NiAs-type titanium arsenide [P6_3/mmc, No. 194] was studied in PET-OMAD-S (machine-learned potential) (remark: without LO-TO splitting), where its maximum zone-center phonon frequency (no LO-TO splitting) equals 280 cm^-1. Within LAK, TiWAlC [P-6m2, No. 187] (remark: doubtful: it includes the strain energy of another functional's geometry) is found to have an enthalpy of formation of -0.4 eV per atom.